Compound  Symmetry  Case  Theory  Remark  Result
Sn₂LaNaO₆  Fm-3m  at a pressure of 12 GPa  PET-MAD-S 1.6 (machine-learned potential)  -  shear modulus (Hill average) 110.1 GPa; Young's modulus (Hill average) 284.0 GPa; elastic constant C11 429.4 GPa; elastic constant C12 123.3 GPa; elastic constant C44 88.06 GPa
AlSc₂GaB₂N₆  Cm  uniaxial [100] strain of -2%  DFT-PBE  -  energy relative to the unstrained cell 2.321 meV/atom; uniaxial stress, positive in tension -3.346 GPa
LiNbO3  C2/m  +2% biaxial strain in the (001) plane, other dimensions held  DFT-PBE  -  mean distance to the nearest neighbour 1.968 Å; shortest distance from O to its first shell of neighbours 1.952 Å; longest distance from O to its first shell of neighbours 2.129 Å
CdTe (cadmium telluride)  I4/mmm  -  SCAN  doubtful: it includes the strain energy of another functional's geometry  energy relative to the rocksalt structure 2.55 meV/atom